Ba2Rh (P-3m1)
functional: DFT-r2SCAN
density of states within about 0.4 eV of the Fermi energy: 0.612 states/eV per atom

CaTi2O4 (Cmcm), Cd substitutional on Ti, 1 out of 12
functional: TASK
density of states within about 0.4 eV of the Fermi energy: 0.357 states/eV per atom

Ga7Te10 (R32), Cu substitutional on Ga (site 2 of 3), 1 out of 14
functional: DFT-HSE06
substitutional energy: 0.58 eV

CsTaAs2O8 (C2/m)
functional: DFT-PBEsol
remark: doubtful: two programs disagree under PBEsol
harmonic average of the effective mass of holes over crystal directions: 4.494 m_e

CdSnZnO3 (P21/m), (010) surface, 8.8 Å film
functional: DFT-HSE06
E_surf: 0.52 J/m^2

Ta6PtSn (Pm-3), neutral Pt-on-Sn antisite, 32-atom cell, from the pure elements
functional: SevenNet-0 (machine-learned potential)
formation enthalpy: -1.12 eV

VMoF6 (R-3), (10-10) surface plane, 7.4 Å slab
functional: HISS
total magnetic moment per atom: 0.62 μB per atom

ordered Hg0.8Zn0.2S (I-4m2)
functional: DFT-HSE06
calculated band gap: 0.82 eV